Task: estimate the PBEsol result for LiVOsGe (F-43m, No. 216) (at the lattice parameters of LiVOsSi) (remark: doubtful: the gap is so narrow that the bands may be crossed or inverted).
Answer: calculated band gap 0.06 eV

Task: estimate the B3PW91 result for BiPTe2IBr (Pm).
Answer: calculated band gap 1.24 eV

Task: estimate the PBEsol result for Co2PtNiAlSi (I212121, No. 24).
Answer: density of states within about 0.4 eV of the Fermi level 0.998 states/eV per atom

Q: What does PBEsol give for MgCd3Te4 (P3m1)?
A: The volume is 34.0 Å³ per atom.

Q: What does HSE06 give for MnCr2Se4 (P-1, No. 2) (remark: doubtful)?
A: The largest spin moment on one atom is 4.543 μB.

Task: estimate the r2SCAN result for TiTa4Mo (C2/m, No. 12) (-1.5% [100] uniaxial strain).
Answer: calculated band gap 0.00 eV

Q: What does PBEsol give for Sr2PdGa3 (Pmm2, No. 25) (remark: doubtful: it relaxed to a cell whose proportions differ from the given one's by over 8%)?
A: The bulk modulus is 46 GPa.

Q: What does PET-OMAD-S+D3(BJ) (machine-learned potential) give for Ga5NP4 (R3m, No. 160)?
A: The volume is 17.8 Å³ per atom.

Task: estimate the HISS+SOC result for Sc4GaN5 (I4/m, No. 87) (at the lattice parameters of Sc4InN5).
Answer: calculated smallest direct gap 3.005 eV

Task: estimate the PBEsol result for Ba3SiSe3SO (Cm, No. 8) (remark: doubtful).
Answer: hole mass (harmonic mean over directions) 0.741 m_e

Q: What does PBEsol give for Ti4MgC2P (P-6m2, No. 187) (remark: without LO-TO splitting)?
A: The highest zone-center phonon is 622 cm⁻¹.

Task: estimate the r2SCAN result for MnCo5Sb (P4/mmm, No. 123) (remark: doubtful: it relaxed to a cell whose proportions differ from the given one's by over 8%; without LO-TO splitting).
Answer: highest zone-center phonon 299 cm⁻¹

Task: estimate the HSE06+D3(BJ) result for InSb (P4/nmm).
Answer: lowest optical phonon at the zone centre (negative if imaginary) 48.77 cm⁻¹

Task: estimate the HSE06 result for LaRh2PtB (P4/mmm, No. 123) (remark: doubtful: it includes the strain energy of another functional's geometry).
Answer: formation energy -0.95 eV per atom

Q: What does LDA give for SnWMoS6 (Cm) (remark: doubtful: the gap is so narrow that the bands may be inverted)?
A: The electron effective mass is 0.86 electron masses.

Task: estimate the PBEsol result for NbMo2 (P4/nmm).
Answer: lowest optical phonon at the zone centre (negative if imaginary) 96.29 cm⁻¹, resistivity from phonons at 300 K (in the basal plane) 5.636 μΩ cm, resistivity from phonons at 300 K (along c) 7.422 μΩ cm, electron-phonon coupling constant λ 0.322 and electrons' mean free path at 300 K 14.61 nm